DFT results

Task: estimate the r²SCAN+SOC result for Sc4Ag2ZnAl (R-3m).
Answer: formation energy from the elements -0.4 eV/atom

Task: estimate the DFT (LDA) result for As2Pb2Po2S3 (P-3m1).
Answer: bulk modulus 49 GPa